Computed values

detailed balance with unit sticking on RPBE//rev-vdW-DF2 run on AlHF2 on the (110) surface of molybdenum (remark: the same calculation in rev-vdW-DF2 missed its lab check on binding energies; a bond is so stretched that an adsorbate may be little more than its pieces) finished: log10 of the desorption rate constant in s⁻¹ at 200 °C = -3.0, log10 of the desorption rate constant in s⁻¹ at 300 °C = 0.4, log10 of the desorption rate constant in s⁻¹ at 400 °C = 2.7